First-principles data

Q: What does optB86b-vdW give for KNa7O4 [P3m1] (remark: doubtful: it includes the strain energy of another functional's geometry)?
A: The ΔE_mix vs. P3̄m1 Na₂O and P3̄m1 K₂O is -5.127 meV per atom.